Relaxed structures from a DFT study of these cases:
- a 2-atom Pt cluster on monolayer MoSe2
- a single Pt adatom on monolayer MoSe2
- a 3-atom Pt cluster on monolayer MoSe2
- a 4-atom Pt cluster on monolayer MoSe2
- a 5-atom Pt cluster on monolayer MoSe2
- a 6-atom Pt cluster on monolayer MoSe2

They can include metastable forms and reference structures, such as a clean host or a free molecule. Learned potentials proposed many of the starting structures, and made any amorphous part.

A slab (Mo16Pt5Se32, net moment 2 μB), relaxed in rev-vdW-DF2:
53
Lattice="13.2148 0 0 6.6074 11.4444 0 0 0 21.7994" pbc="T T F"
Se 4.956 0.948 2.007
Se 8.274 0.946 1.981
Se 1.639 0.955 1.966
Se 11.57 0.961 1.98
Se 3.297 3.818 2.012
Se 6.613 3.817 2.007
Se 9.922 3.816 1.982
Se 13.206 3.819 1.989
Se 4.947 6.687 1.965
Se 8.271 6.68 1.971
Se 11.567 6.673 1.997
Se 14.858 6.682 1.988
Se 6.606 9.537 1.981
Se 9.913 9.525 1.97
Se 13.219 9.526 1.981
Se 16.516 9.527 1.98
Mo 6.606 5.764 3.641
Mo 8.265 8.58 3.648
Mo 9.874 11.425 3.641
Mo 16.536 11.434 3.644
Mo 0.002 0.004 3.652
Mo 8.29 2.847 3.657
Mo 14.841 2.846 3.66
Mo 4.951 2.864 3.676
Mo 11.562 2.864 3.665
Mo 9.908 5.72 3.661
Mo 13.219 5.72 3.669
Mo 16.518 5.752 3.659
Mo 4.954 8.579 3.652
Mo 11.564 8.588 3.661
Mo 14.863 8.583 3.665
Mo 13.242 11.425 3.656
Se 1.642 0.944 5.337
Se 4.93 0.898 5.289
Se 11.566 0.947 5.33
Se 3.266 3.838 5.314
Se 9.913 3.815 5.342
Se 13.208 3.81 5.344
Se 6.643 3.864 5.289
Se 4.959 6.688 5.337
Se 8.257 6.686 5.33
Se 11.56 6.678 5.334
Se 14.868 6.684 5.343
Se 6.608 9.537 5.32
Se 9.902 9.533 5.33
Se 13.216 9.536 5.341
Se 16.526 9.538 5.33
Se 8.275 0.944 5.356
Pt 7.488 1.383 7.545
Pt 4.883 1.284 7.619
Pt 3.656 3.614 7.631
Pt 6.289 3.699 7.618
Pt 4.986 2.841 9.667

A slab (Mo16Pt6Se32, net moment 2 μB), relaxed in r2SCAN+rVV10:
54
Lattice="13.2152 0 0 6.6076 11.4447 0 0 0 21.8" pbc="T T F"
Se 1.661 0.947 2.034
Se 4.938 0.951 2.025
Se 8.23 0.975 1.967
Se 11.596 0.975 1.994
Se 3.301 3.796 2.012
Se 6.601 3.808 2.005
Se 9.901 3.837 1.997
Se 13.235 3.826 1.997
Se 4.966 6.636 1.965
Se 14.86 6.646 1.966
Se 8.266 6.685 2.02
Se 11.558 6.686 2.023
Se 6.653 9.547 2.006
Se 9.912 9.539 2.044
Se 13.177 9.546 2.01
Se 16.521 9.528 1.957
Mo 9.895 0.037 3.593
Mo 11.568 2.9 3.638
Mo 16.515 5.722 3.642
Mo 4.992 8.547 3.595
Mo 14.842 8.551 3.603
Mo 6.613 0.015 3.663
Mo 4.954 2.859 3.673
Mo 8.258 2.859 3.654
Mo 14.862 2.859 3.677
Mo 6.606 5.715 3.658
Mo 9.909 5.725 3.675
Mo 13.224 5.724 3.661
Mo 8.267 8.577 3.695
Mo 11.556 8.581 3.698
Mo 6.611 11.441 3.685
Mo 9.909 11.442 3.701
Se 16.53 9.519 5.137
Se 4.969 0.958 5.34
Se 8.28 0.95 5.308
Se 11.528 0.998 5.275
Se 3.302 3.828 5.321
Se 6.613 3.813 5.322
Se 9.911 3.812 5.316
Se 13.21 3.826 5.324
Se 4.95 6.679 5.297
Se 8.252 6.658 5.337
Se 11.571 6.664 5.338
Se 14.876 6.689 5.305
Se 6.566 9.507 5.338
Se 13.252 9.54 5.331
Se 1.64 0.957 5.351
Se 9.912 9.533 5.363
Pt 16.412 9.511 7.411
Pt 11.265 0.543 7.532
Pt 13.941 9.588 7.6
Pt 5.786 9.7 7.634
Pt 17.662 10.544 9.629
Pt 15.321 9.469 9.696

A slab (Mo16Pt6Se32, net moment 2 μB), relaxed in r2SCAN+rVV10:
54
Lattice="13.2152 0 0 6.6076 11.4447 0 0 0 21.8" pbc="T T F"
Se 1.651 0.942 1.993
Se 4.958 0.947 1.999
Se 8.258 0.953 1.993
Se 11.568 0.951 1.988
Se 3.299 3.81 2.027
Se 6.619 3.808 2
Se 9.911 3.82 1.988
Se 13.199 3.805 1.976
Se 4.953 6.675 2.017
Se 8.268 6.682 1.991
Se 11.552 6.681 1.993
Se 14.861 6.674 2.027
Se 6.617 9.541 1.991
Se 9.913 9.538 2.011
Se 13.21 9.542 1.999
Se 16.519 9.55 2
Mo 9.914 0.019 3.649
Mo 14.822 2.847 3.646
Mo 8.277 2.854 3.649
Mo 11.56 2.859 3.639
Mo 6.636 5.715 3.649
Mo 13.181 5.69 3.646
Mo 18.179 8.612 3.649
Mo 3.305 0.004 3.664
Mo 6.607 0 3.662
Mo 4.979 2.843 3.659
Mo 9.909 5.725 3.656
Mo 16.514 5.721 3.688
Mo 8.256 8.582 3.66
Mo 11.568 8.583 3.664
Mo 14.863 8.611 3.659
Mo 6.609 11.441 3.656
Se 1.642 0.95 5.317
Se 4.961 0.946 5.327
Se 8.266 0.957 5.317
Se 11.567 0.964 5.311
Se 3.295 3.754 5.287
Se 6.632 3.812 5.33
Se 9.922 3.813 5.311
Se 4.998 6.701 5.268
Se 8.269 6.675 5.322
Se 11.556 6.67 5.317
Se 14.809 6.7 5.289
Se 6.611 9.546 5.322
Se 9.911 9.537 5.317
Se 13.211 9.545 5.327
Se 16.529 9.56 5.329
Se 13.212 3.814 5.358
Pt 14.185 4.383 7.517
Pt 3.491 4.258 7.585
Pt 6.013 4.354 7.58
Pt 15.348 6.624 7.592
Pt 16.693 8.76 7.579
Pt 4.832 6.606 7.682

A slab (Mo16Pt6Se32), relaxed in r2SCAN+rVV10:
54
Lattice="13.2152 0 0 6.6076 11.4447 0 0 0 21.8" pbc="T T F"
Se 4.943 6.682 1.94
Se 1.643 0.932 2.022
Se 11.574 0.948 2.019
Se 4.957 0.958 2.034
Se 8.252 0.964 2.018
Se 3.302 3.78 2.013
Se 6.605 3.79 2.009
Se 9.919 3.791 1.992
Se 13.211 3.803 1.998
Se 8.289 6.683 1.975
Se 11.584 6.684 1.984
Se 14.852 6.683 1.973
Se 6.614 9.555 1.996
Se 9.927 9.559 2
Se 13.208 9.555 2.012
Se 16.495 9.562 2.005
Mo 6.603 5.73 3.596
Mo 9.951 5.703 3.629
Mo 13.222 5.719 3.648
Mo 16.502 5.724 3.612
Mo 8.272 8.598 3.636
Mo 18.167 8.587 3.616
Mo 3.304 0.003 3.686
Mo 6.609 0.007 3.688
Mo 9.907 0.028 3.668
Mo 14.843 2.839 3.661
Mo 4.96 2.86 3.695
Mo 8.273 2.867 3.672
Mo 11.566 2.859 3.667
Mo 11.563 8.584 3.661
Mo 14.851 8.574 3.656
Mo 6.602 11.434 3.692
Se 4.946 6.675 5.222
Se 8.292 6.668 5.237
Se 1.645 0.947 5.345
Se 8.262 0.97 5.341
Se 11.56 0.96 5.339
Se 3.27 3.827 5.308
Se 9.927 3.823 5.324
Se 13.21 3.82 5.322
Se 6.608 3.874 5.346
Se 11.577 6.669 5.31
Se 14.874 6.668 5.311
Se 9.91 9.529 5.322
Se 13.211 9.529 5.328
Se 16.498 9.537 5.304
Se 4.956 0.956 5.354
Se 6.609 9.467 5.352
Pt 5.939 8.253 7.417
Pt 5.961 4.96 7.452
Pt 7.864 6.611 7.571
Pt 16.79 9.01 7.596
Pt 3.585 4.131 7.657
Pt 4.15 6.571 8.138

A slab (Mo16Pt6Se32, net moment 2 μB), relaxed in r2SCAN+rVV10:
54
Lattice="13.2152 0 0 6.6076 11.4447 0 0 0 21.8" pbc="T T F"
Se 11.56 0.947 2.011
Se 1.654 0.95 2.008
Se 4.966 0.951 2.015
Se 8.257 0.951 2.025
Se 3.311 3.808 2.004
Se 6.608 3.792 1.992
Se 9.909 3.79 2.015
Se 13.227 3.792 1.982
Se 4.939 6.686 1.98
Se 8.239 6.682 1.988
Se 11.576 6.681 1.999
Se 14.882 6.688 1.984
Se 13.223 9.55 2.007
Se 16.512 9.548 2.015
Se 6.588 9.555 1.986
Se 9.921 9.56 2
Mo 6.571 5.705 3.628
Mo 9.902 5.716 3.63
Mo 13.255 5.696 3.628
Mo 16.52 5.729 3.649
Mo 8.247 8.615 3.627
Mo 3.308 0.013 3.671
Mo 9.911 0.005 3.68
Mo 1.653 2.857 3.66
Mo 4.964 2.859 3.666
Mo 8.245 2.858 3.682
Mo 11.587 2.853 3.662
Mo 4.955 8.583 3.656
Mo 11.57 8.604 3.657
Mo 14.862 8.582 3.666
Mo 13.217 11.441 3.682
Mo 19.82 11.443 3.666
Se 11.599 6.647 5.236
Se 8.204 6.693 5.246
Se 1.65 0.957 5.326
Se 4.956 0.961 5.336
Se 8.257 0.954 5.344
Se 11.572 0.954 5.332
Se 3.307 3.82 5.313
Se 6.597 3.831 5.328
Se 9.927 3.82 5.31
Se 13.233 3.815 5.32
Se 4.953 6.671 5.311
Se 14.872 6.666 5.313
Se 6.609 9.534 5.315
Se 9.896 9.539 5.323
Se 13.21 9.528 5.336
Se 16.52 9.53 5.324
Pt 8.382 6.556 7.542
Pt 11.207 6.663 7.509
Pt 9.767 4.384 7.602
Pt 9.93 8.868 7.621
Pt 8.903 5.324 9.738
Pt 10.266 7.423 9.691

A slab (Mo16Pt6Se32), relaxed in PBEsol:
54
Lattice="13.0708 0 0 6.5354 11.3196 0 0 0 21.5617" pbc="T T F"
Se 9.807 3.749 1.945
Se 13.065 3.762 1.946
Se 4.889 6.609 1.907
Se 8.197 6.609 1.93
Se 11.458 6.61 1.935
Se 14.695 6.609 1.929
Se 6.537 9.449 1.948
Se 9.819 9.453 1.947
Se 1.622 0.92 1.969
Se 4.905 0.948 1.981
Se 11.445 0.937 1.97
Se 8.162 0.957 1.973
Se 3.268 3.742 1.964
Se 6.533 3.752 1.968
Se 13.067 9.451 1.963
Se 16.317 9.456 1.967
Mo 3.269 0.003 3.637
Mo 6.537 0.007 3.645
Mo 9.8 0.031 3.631
Mo 8.182 2.839 3.638
Mo 11.439 2.829 3.623
Mo 14.68 2.808 3.614
Mo 9.841 5.641 3.588
Mo 6.532 5.672 3.566
Mo 13.08 5.655 3.606
Mo 16.324 5.659 3.58
Mo 8.18 8.504 3.592
Mo 11.437 8.49 3.616
Mo 14.687 8.479 3.619
Mo 17.972 8.492 3.585
Mo 6.528 11.308 3.649
Mo 4.904 2.827 3.653
Se 4.895 6.602 5.218
Se 8.208 6.601 5.21
Se 1.628 0.937 5.303
Se 4.899 0.941 5.315
Se 8.17 0.959 5.308
Se 11.436 0.955 5.304
Se 3.228 3.778 5.274
Se 6.528 3.831 5.314
Se 9.823 3.783 5.29
Se 13.066 3.777 5.283
Se 11.453 6.596 5.272
Se 14.712 6.594 5.283
Se 6.542 9.366 5.319
Se 9.802 9.427 5.281
Se 13.062 9.424 5.291
Se 16.313 9.436 5.271
Pt 5.889 4.885 7.418
Pt 5.847 8.152 7.363
Pt 7.781 6.534 7.524
Pt 3.504 4.052 7.618
Pt 16.556 8.889 7.553
Pt 4.051 6.468 8.077

A slab (Mo16Pt6Se32), relaxed in rev-vdW-DF2:
54
Lattice="13.2148 0 0 6.6074 11.4444 0 0 0 21.7994" pbc="T T F"
Se 4.945 6.682 1.931
Se 1.643 0.934 1.999
Se 11.568 0.949 2
Se 4.959 0.956 2.012
Se 8.253 0.965 2.005
Se 3.303 3.784 1.995
Se 6.607 3.792 1.994
Se 9.916 3.793 1.978
Se 13.208 3.805 1.979
Se 8.288 6.681 1.963
Se 11.582 6.682 1.97
Se 14.854 6.681 1.959
Se 6.612 9.554 1.975
Se 9.928 9.557 1.98
Se 13.209 9.553 1.996
Se 16.497 9.559 2
Mo 6.604 5.73 3.601
Mo 9.948 5.703 3.633
Mo 13.223 5.717 3.648
Mo 16.504 5.724 3.617
Mo 4.961 8.585 3.622
Mo 8.27 8.6 3.632
Mo 3.305 0.003 3.679
Mo 6.609 0.007 3.686
Mo 9.908 0.031 3.674
Mo 14.841 2.841 3.656
Mo 4.96 2.857 3.689
Mo 8.272 2.868 3.676
Mo 11.565 2.86 3.665
Mo 11.562 8.584 3.66
Mo 14.847 8.571 3.659
Mo 6.601 11.435 3.684
Se 3.269 3.823 5.319
Se 9.928 3.822 5.341
Se 13.209 3.818 5.336
Se 4.952 6.675 5.251
Se 8.29 6.673 5.261
Se 11.578 6.669 5.325
Se 14.873 6.666 5.33
Se 9.909 9.532 5.333
Se 13.207 9.528 5.344
Se 16.496 9.535 5.318
Se 1.645 0.946 5.353
Se 4.954 0.953 5.364
Se 8.259 0.97 5.359
Se 11.564 0.964 5.354
Se 6.599 3.869 5.362
Se 6.614 9.477 5.364
Pt 5.946 4.926 7.516
Pt 5.915 8.267 7.467
Pt 7.846 6.607 7.605
Pt 16.742 9.013 7.637
Pt 3.523 4.11 7.698
Pt 4.106 6.553 8.127

A slab (Mo16Pt6Se32, net moment 2 μB), relaxed in PBEsol:
54
Lattice="13.0708 0 0 6.5354 11.3196 0 0 0 21.5617" pbc="T T F"
Se 6.538 3.752 1.946
Se 13.081 3.752 1.935
Se 4.887 6.612 1.934
Se 8.152 6.609 1.947
Se 14.719 6.615 1.938
Se 6.517 9.45 1.938
Se 1.636 0.94 1.959
Se 4.912 0.942 1.967
Se 8.166 0.939 1.976
Se 11.433 0.937 1.962
Se 9.8 3.749 1.97
Se 3.275 3.768 1.956
Se 11.448 6.609 1.959
Se 13.075 9.443 1.962
Se 16.331 9.443 1.967
Se 9.813 9.456 1.953
Mo 3.271 0.014 3.629
Mo 9.802 0.005 3.637
Mo 1.635 2.827 3.617
Mo 4.91 2.829 3.624
Mo 8.155 2.825 3.641
Mo 11.461 2.821 3.622
Mo 6.501 5.644 3.592
Mo 13.11 5.633 3.591
Mo 9.795 5.651 3.597
Mo 16.34 5.667 3.609
Mo 4.902 8.489 3.615
Mo 8.158 8.524 3.589
Mo 11.439 8.51 3.623
Mo 14.699 8.487 3.626
Mo 13.072 11.316 3.64
Mo 19.603 11.318 3.623
Se 8.118 6.624 5.215
Se 11.472 6.572 5.208
Se 1.631 0.948 5.289
Se 8.166 0.941 5.308
Se 11.447 0.942 5.295
Se 4.901 0.953 5.299
Se 3.27 3.779 5.277
Se 6.526 3.79 5.295
Se 9.817 3.767 5.279
Se 13.088 3.772 5.286
Se 4.9 6.599 5.278
Se 14.711 6.593 5.28
Se 6.536 9.43 5.281
Se 9.783 9.442 5.293
Se 13.066 9.425 5.303
Se 16.34 9.426 5.288
Pt 8.29 6.496 7.515
Pt 11.069 6.579 7.472
Pt 9.655 4.305 7.56
Pt 9.785 8.79 7.585
Pt 10.128 7.349 9.648
Pt 8.797 5.24 9.696

A slab (Mo16Pt6Se32, net moment 2 μB), relaxed in rev-vdW-DF2:
54
Lattice="13.2148 0 0 6.6074 11.4444 0 0 0 21.7994" pbc="T T F"
Se 8.255 0.949 2.008
Se 11.56 0.946 1.994
Se 1.653 0.952 1.99
Se 4.966 0.953 1.999
Se 3.311 3.81 1.989
Se 6.608 3.793 1.976
Se 9.908 3.789 1.999
Se 13.227 3.792 1.965
Se 4.939 6.685 1.965
Se 8.242 6.683 1.975
Se 11.575 6.682 1.986
Se 14.883 6.687 1.969
Se 13.22 9.548 1.993
Se 16.511 9.546 2
Se 6.588 9.553 1.969
Se 9.92 9.56 1.983
Mo 6.572 5.706 3.629
Mo 9.903 5.713 3.632
Mo 13.255 5.695 3.629
Mo 8.247 8.618 3.629
Mo 3.307 0.015 3.669
Mo 9.91 0.005 3.678
Mo 1.653 2.858 3.659
Mo 4.964 2.86 3.666
Mo 8.244 2.856 3.68
Mo 11.589 2.852 3.66
Mo 16.52 5.73 3.651
Mo 4.955 8.582 3.657
Mo 11.566 8.605 3.661
Mo 14.86 8.581 3.667
Mo 13.216 11.44 3.682
Mo 19.819 11.442 3.664
Se 1.65 0.958 5.34
Se 11.572 0.954 5.346
Se 3.306 3.82 5.328
Se 6.598 3.831 5.344
Se 9.926 3.812 5.325
Se 13.232 3.814 5.336
Se 11.597 6.645 5.252
Se 4.955 6.671 5.328
Se 8.209 6.694 5.258
Se 14.871 6.665 5.33
Se 6.607 9.535 5.331
Se 9.893 9.545 5.341
Se 16.519 9.53 5.339
Se 4.954 0.962 5.351
Se 8.256 0.953 5.359
Se 13.209 9.528 5.352
Pt 11.203 6.654 7.543
Pt 9.768 4.354 7.638
Pt 8.381 6.561 7.582
Pt 9.903 8.884 7.666
Pt 10.272 7.426 9.746
Pt 8.904 5.312 9.79
